Al₂Ni₃Co₃Nb₄ (Pm, No. 6); optB88-vdW (remark: doubtful: it includes the strain energy of another functional's geometry); energy of mixing from Nb2Co3Al and Nb2Ni3Al in the P63/mmc structure: -6.341 meV/atom
Al₂Ni₅CoNb₄ (Amm2, No. 38); optB88-vdW (remark: doubtful: it includes the strain energy of another functional's geometry); energy of mixing from Nb2Co3Al and Nb2Ni3Al in the P63/mmc structure: -3.869 meV/atom